Calculated properties

dication [Sn(C₆H₅N₃)(H₂O)₃]²⁺ in water, distorted seesaw, singlet, ligand bound by 1 ring N, protonated at ring N; ligand, in any protonation state: benzotriazole / ωB97M-V/SMD//B3LYP-D4 with no outer waters / Wiberg bond index between Sn and the ring N of the ligand: 0.44 / lowest Sn–H2O bond order (Wiberg): 0.26 / maximum Sn–OH₂ Wiberg bond index: 0.35